Simulation summary

C7H5F2NO2 (P212121, #19) by r²SCAN+rVV10 shifted to the HSE06 gap → refractive index n along [100] at λ = 589 nm 1.78, real part of the refractive index for E ∥ b at 589 nm 1.75, refractive index for 589 nm light polarised parallel to the c-axis 1.80
C12H28Cl2CuN4O10 (P-1) by r²SCAN+rVV10 shifted to the HSE06 gap → index of refraction at 23° to the a-axis for a wavelength of 589 nm 1.62, 589 nm refractive index along an indicatrix axis inclined at 38° to b 1.63, refractive index n for 589 nm light polarised at 42° to the c axis 1.66
Ce2SrSe2F4 (I4/mmm, #139) by r²SCAN shifted to the HSE06 gap → refractive index for 589 nm light polarised normal to the c axis 2.41, refractive index for 589 nm light polarised parallel to the c-axis 2.08
Fe2Cu2Sr3O5Se2 (I4/mmm, #139) by r²SCAN shifted to the HSE06 gap → refractive index for 589 nm light polarised normal to the c axis 2.59, refractive index for 589 nm light polarised parallel to the c-axis 2.63
PdZnLiF6 (P42nm, #102) by r²SCAN shifted to the HSE06 gap → refractive index for 589 nm light polarised normal to the c axis 1.76, refractive index for 589 nm light polarised parallel to the c-axis 1.77
Rb2Pd(NO2)2Cl2 (Cmce) by r²SCAN shifted to the HSE06 gap → refractive index n along [100] at λ = 589 nm 1.89, real part of the refractive index for E ∥ b at 589 nm 1.94, refractive index for 589 nm light polarised parallel to the c-axis 1.93
Ra3Fe2AmO9 (P-3m1) by r²SCAN+U shifted to the HSE06 gap → refractive index for 589 nm light polarised normal to the c axis 2.23, refractive index for 589 nm light polarised parallel to the c-axis 2.74
TiPO4 (Pnma, #62) by r²SCAN+U shifted to the HSE06 gap → refractive index n along [100] at λ = 589 nm 1.84, real part of the refractive index for E ∥ b at 589 nm 1.77, refractive index for 589 nm light polarised parallel to the c-axis 1.86
GaCo2AgF8 (C2/m, #12) by r²SCAN+U shifted to the HSE06 gap → real part of the refractive index for E ∥ b at 589 nm 1.55, refractive index n along [100] at λ = 589 nm 1.56, refractive index for 589 nm light polarised parallel to the c-axis 1.57
RhAgNa2Br6 (R3, #146) by r²SCAN+rVV10 shifted to the HSE06 gap → refractive index for 589 nm light polarised normal to the c axis 2.51, refractive index for 589 nm light polarised parallel to the c-axis 2.57
UAg2KCl8 (P-1, #2) by r²SCAN+U shifted to the HSE06 gap → index of refraction at 50° to the a-axis for a wavelength of 589 nm 1.84, 589 nm refractive index along an indicatrix axis inclined at 20° to b 1.84, index of refraction at 41° to the a-axis for a wavelength of 589 nm 1.98
ordered HgI0.5Br0.5 (I4mm, #107) by r²SCAN+rVV10 shifted to the HSE06 gap → refractive index for 589 nm light polarised normal to the c axis 2.42, refractive index for 589 nm light polarised parallel to the c-axis 3.56
TiCdCsCl6 (C2, #5) by r²SCAN+U+rVV10 shifted to the HSE06 gap → refractive index n for 589 nm light polarised at 26° to the c axis 1.72, 589 nm refractive index along an indicatrix axis inclined at 33° to b 1.74, index of refraction at 41° to the a-axis for a wavelength of 589 nm 1.74
HfTeO5 (C2/c, #15) by r²SCAN shifted to the HSE06 gap → refractive index for 589 nm light polarised parallel to the c-axis 1.92, real part of the refractive index for E ∥ b at 589 nm 1.97, refractive index along a* (λ = 589 nm) 2.05
ZrPbCa2O6 (R3, #146) by r²SCAN shifted to the HSE06 gap → refractive index for 589 nm light polarised normal to the c axis 2.12, refractive index for 589 nm light polarised parallel to the c-axis 2.07
NpNiAc2O8 (P-1, #2) by r²SCAN+U shifted to the HSE06 gap → index of refraction at 36° to the a-axis for a wavelength of 589 nm 2.13, refractive index n for 589 nm light polarised at 30° to the c axis 2.42, 589 nm refractive index along an indicatrix axis inclined at 50° to b 2.47
YKTe2 (R-3m, #166) by r²SCAN+rVV10 shifted to the HSE06 gap → refractive index for 589 nm light polarised normal to the c axis 2.79, refractive index for 589 nm light polarised parallel to the c-axis 2.53
PdNa2S8O26 (P21/c, #14) by r²SCAN shifted to the HSE06 gap → refractive index n for 589 nm light polarised at 32° to the c axis 1.57, real part of the refractive index for E ∥ b at 589 nm 1.63, index of refraction at 43° to the a-axis for a wavelength of 589 nm 1.64
C8H8O3 (P-1, #2) by r²SCAN+rVV10 shifted to the HSE06 gap → index of refraction at 24° to the a-axis for a wavelength of 589 nm 1.51, refractive index n for 589 nm light polarised at 33° to the c axis 1.91, 589 nm refractive index along an indicatrix axis inclined at 48° to b 2.08
Cu5V2O10 (P21/c) by r²SCAN shifted to the HSE06 gap → real part of the refractive index for E ∥ b at 589 nm 2.33, refractive index approximately perpendicular to (001) at a wavelength of 589 nm 2.35, index of refraction at 5° to the a-axis for a wavelength of 589 nm 2.47
SnCdTl2Se4 (I-42m, #121) by r²SCAN+rVV10 shifted to the HSE06 gap → refractive index for 589 nm light polarised normal to the c axis 3.55, refractive index for 589 nm light polarised parallel to the c-axis 3.46
wolframite-type NbGaO4 by r²SCAN shifted to the HSE06 gap → real part of the refractive index for E ∥ b at 589 nm 2.16, index of refraction at 19° to the a-axis for a wavelength of 589 nm 2.25, refractive index n for 589 nm light polarised at 18° to the c axis 2.30
SnCoK2O4 (I-4, #82) by r²SCAN+U shifted to the HSE06 gap → refractive index for 589 nm light polarised normal to the c axis 1.85, refractive index for 589 nm light polarised parallel to the c-axis 1.82
V2O3 (P-1, #2) by r²SCAN+U shifted to the HSE06 gap → index of refraction at 29° to the a-axis for a wavelength of 589 nm 2.39, 589 nm refractive index along an indicatrix axis inclined at 39° to b 2.47, 589 nm refractive index along an indicatrix axis inclined at 53° to b 2.51
TmO2H2Br (P21/m, #11) by r²SCAN+rVV10 shifted to the HSE06 gap → refractive index at 589 nm nearly normal to the bc plane 1.86, real part of the refractive index for E ∥ b at 589 nm 1.93, refractive index n for 589 nm light polarised at 6° to the c axis 1.96
HfAg3Y3Te8 (R-3m, #166) by r²SCAN+rVV10 shifted to the HSE06 gap → refractive index for 589 nm light polarised normal to the c axis 4.35, refractive index for 589 nm light polarised parallel to the c-axis 3.94
Bi2O9S2 (P-1, #2) by r²SCAN shifted to the HSE06 gap → 589 nm refractive index along an indicatrix axis inclined at 40° to b 1.92, index of refraction at 26° to the a-axis for a wavelength of 589 nm 1.92, 589 nm refractive index along an indicatrix axis inclined at 50° to b 1.94
RhBO3 (R-3c, #167) by r²SCAN shifted to the HSE06 gap → refractive index for 589 nm light polarised normal to the c axis 2.53, refractive index for 589 nm light polarised parallel to the c-axis 2.42
Mn2Ba2Sb2O (P63/mmc, #194) by r²SCAN+rVV10 shifted to the HSE06 gap → refractive index for 589 nm light polarised normal to the c axis 4.16, refractive index for 589 nm light polarised parallel to the c-axis 3.20
Mg2Mn3O8 (R-3m) by r²SCAN+U shifted to the HSE06 gap → refractive index for 589 nm light polarised normal to the c axis 2.43, refractive index for 589 nm light polarised parallel to the c-axis 2.27
HgLi2S2 (C2/m, #12) by r²SCAN shifted to the HSE06 gap → real part of the refractive index for E ∥ b at 589 nm 1.89, index of refraction at 7° to the a-axis for a wavelength of 589 nm 2.00, refractive index approximately perpendicular to (001) at a wavelength of 589 nm 2.55
LaNa3P2 (P-3m1, #164) by r²SCAN shifted to the HSE06 gap → refractive index for 589 nm light polarised normal to the c axis 3.79, refractive index for 589 nm light polarised parallel to the c-axis 3.56